{"compound": "TiAl contact to GaAs(001)", "method": "r²SCAN with HSE06 band edges", "remark": "this method failed a lab check: a barrier's change between two contacts on one III–V crystal; this method failed a lab check: a barrier's change between two nitrides or other such compounds on Si or Ge", "Schottky barrier to the conduction band [eV]": 0.30, "Schottky barrier to the valence band [eV]": 0.93}
{"compound": "Ni(001) on corundum-structured Ga2O3(01−12)", "measured": "Ni on Ga2O3 (β): Schottky barrier for electrons 1.1 eV (298 K, Ni/Au contact, ideality factor 1.08)", "method": "r²SCAN+rVV10 with HSE06 band edges", "Schottky barrier to the conduction band [eV]": 1.45}
{"compound": "Ni5Ga3 contact to SiGe(001)", "method": "r²SCAN with HSE06 band edges", "remark": "this method failed its lab check", "Schottky barrier to the conduction band [eV]": 0.69, "Schottky barrier to the valence band [eV]": 0.35}
{"compound": "R-3 Y6WO12(10-11) contacted by Fm-3m Ni(111)", "method": "r²SCAN+rVV10 with HSE06 band edges", "remark": "this method failed a lab check: a barrier's change between two metals on one substrate", "Schottky barrier to the conduction band [eV]": 0.69, "Schottky barrier to the valence band [eV]": 3.73}
{"compound": "RuAl(110) on SrO(001) (rock salt structure)", "method": "r²SCAN+rVV10 with HSE06 band edges", "Schottky barrier to the conduction band [eV]": 1.77}
{"compound": "V(110) on SnO2(110)", "method": "r²SCAN+rVV10 with HSE06 band edges", "remark": "the interface didn't stay intact", "Schottky barrier to the conduction band [eV]": 0.07}
{"compound": "Pnma TiB(001) on I-42d ZnSnSb2(100)", "method": "r²SCAN+rVV10 with HSE06 band edges", "remark": "this method failed a lab check: a barrier's change between two metals on one substrate", "Schottky barrier to the conduction band [eV]": 0.26, "Schottky barrier to the valence band [eV]": 0.10}
{"compound": "YH2 contact to c-BN(001)", "method": "r²SCAN with HSE06 band edges", "remark": "this method failed its lab check", "Schottky barrier to the conduction band [eV]": 2.36, "Schottky barrier to the valence band [eV]": 3.42}
{"compound": "Cu(111) on LiNbO3(11−20)", "method": "r²SCAN+rVV10 with HSE06 band edges", "Schottky barrier to the conduction band [eV]": 0.74}
{"compound": "TiB contact to Si(111)", "method": "r²SCAN with HSE06 band edges", "remark": "this method failed its lab check", "Schottky barrier to the conduction band [eV]": 0.38, "Schottky barrier to the valence band [eV]": 0.73}
{"compound": "Ru(0001) on Sr-ended SrZrO3(101) (orthorhombic perovskite structure)", "method": "r²SCAN+rVV10 with HSE06 band edges", "Schottky barrier to the conduction band [eV]": 2.00}
{"compound": "ZrSi2 contact to AlAs(001)", "method": "r²SCAN with HSE06 band edges", "remark": "this method failed a lab check: a barrier's change between two contacts on one III–V crystal; this method failed a lab check: a barrier's change between two nitrides or other such compounds on Si or Ge", "Schottky barrier to the conduction band [eV]": 1.03, "Schottky barrier to the valence band [eV]": 0.96}